First-principles data

r2SCAN+U+rVV10 gives Gd2ZnTiO6 (space group P2_1/c) a mass per unit volume of 7.53 g/cm³ and a ΔE vs. competing phases of -7 meV per atom.

r2SCAN gives Ba2NbF8 (space group Cm) a mass per unit volume of 5.08 g/cm³, a ΔE vs. competing phases of 55 meV per atom and a cohesion energy of 5.37 eV atom⁻¹.

r2SCAN predicts that Cs6OBr4 (space group R-3c) has a mass per unit volume of 3.93 g/cm³, a ΔE vs. competing phases of -6 meV per atom and a cohesion energy of 2.92 eV atom⁻¹.

LDA gives ZrZn (space group Pm-3m) a mass per unit volume of 7.51 g/cm³, a ΔE vs. competing phases of -20 meV per atom and a N(EF) of 0.21 per eV per atom.

r2SCAN predicts that Y3Rh (space group Pnma) (spin-paired calculation) has a mass per unit volume of 5.63 g/cm³, a cohesion energy of 4.96 eV atom⁻¹ and a N(EF) of 1.233 per eV per atom.

r2SCAN gives In4Sb2O9 (space group Pbam) a mass per unit volume of 6.12 g/cm³, a ΔE vs. competing phases of 69 meV per atom and a cohesion energy of 4.32 eV atom⁻¹.

r2SCAN predicts that RbNaPrNbO5 (space group P4/nmm) has a mass per unit volume of 5.01 g/cm³ and a ΔE vs. competing phases of -38 meV per atom.

r2SCAN predicts that V40C16S (space group P1) (no spin) has a mass per unit volume of 6.21 g/cm³, a cohesion energy of 5.93 eV atom⁻¹ and a N(EF) of 0.54 per eV per atom.

r2SCAN predicts that K2Ga4O7 (space group P-31m) has a mass per unit volume of 5.04 g/cm³, a ΔE vs. competing phases of -4 meV per atom and a cohesion energy of 4.60 eV atom⁻¹.

r2SCAN+rVV10 predicts that SrMn2Sb2 (space group P-3m1) has a mass per unit volume of 5.27 g/cm³, a ΔE vs. competing phases of -48 meV per atom and a cohesion energy of 3.55 eV atom⁻¹.

r2SCAN gives In4Se5S (space group C2/m) a mass per unit volume of 5.74 g/cm³, a ΔE vs. competing phases of 83 meV per atom and a cohesion energy of 3.14 eV atom⁻¹.

r2SCAN gives Y4Mg3Rh2 (space group P2/m) a mass per unit volume of 4.70 g/cm³, a ΔE vs. competing phases of 21 meV per atom, a cohesion energy of 4.07 eV atom⁻¹ and a N(EF) of 0.75 per eV per atom.

When PdSbSe (P213) is measured, the density is 8.09 g/cm³ (milotaite, calculated from X-ray cell). r2SCAN gives PdSbSe (space group P2_13) a mass per unit volume of 7.82 g/cm³, a ΔE vs. competing phases of -71 meV per atom, a cohesion energy of 3.50 eV atom⁻¹ and a N(EF) of 0.42 per eV per atom.

r2SCAN predicts that CaBi (space group P6_3/mmc) has a mass per unit volume of 5.96 g/cm³, a cohesion energy of 3.12 eV atom⁻¹ and a N(EF) of 0.259 per eV per atom.

r2SCAN+rVV10 gives PtGe2 (platinum digermanide) (space group Pnnm) a mass per unit volume of 10.77 g/cm³, a ΔE vs. competing phases of 10 meV per atom, a cohesion energy of 5.08 eV atom⁻¹ and a N(EF) of 0.33 per eV per atom.

r2SCAN+D4 gives Hg(NO3)I (space group Pnma) a mass per unit volume of 5.27 g/cm³ and a ΔE vs. competing phases of -16 meV per atom.